At the PBE0-D3(BJ) level, gaseous YF3 shows a Y-F distance (centre to ligand) of 1.991 Å, an intrinsic atomic orbital charge on the central Y of 1.73 e and a Bader charge on the central Y of 2.34 e.
According to ωB97X-D3(BJ), gaseous YF⁺ (doublet, cation of: yttrium monofluoride) has a Y-F distance of 1.889 Å.